Crystal	System	Method	Remark	Energy relative to AbA Bc stacking [meV per unit cell]	Interlayer separation measured between the facing planes of atoms [Å]	out-of-plane potential difference (top minus bottom, in vacuum) [mV]	Layer-breathing mode (LBM) frequency for rigid layers [1/cm]	Bottom-to-top interlayer electron transfer Δn [×10¹² cm⁻²]
a parallel bilayer of boron phosphide on WS2 in AbA Ca stacking	sites lettered from the bottom, anions in capitals, strained to a common lattice	r2SCAN+rVV10	not checked against measurements	36.03	3.642	120.0	48.7	-5.10